First-principles data

Task: estimate the r²SCAN result for rhombohedral CO2 [R-3c, #167] (external pressure of 1 GPa).
Answer: conduction-band effective mass 0.70 m₀

Task: estimate the N12-SX result for cubic Ir7In [Fm-3m, #225] (cell parameters taken from Pt7In) (remark: doubtful).
Answer: mean density of states in a window of roughly ±0.2 eV centred on E_F 0.715 states/eV per atom

Q: What does PBEsol give for Ti3Mo5 [Im-3m]?
A: The softest optical mode frequency at q = 0 (negative if unstable) is 164.1 cm-1.

Q: What does WC give for alpha-Bi (ε_biax = -2% in the (10-10) plane)?
A: The mean density of states in a window of roughly ±0.2 eV centred on E_F is 0.115 states/eV per atom.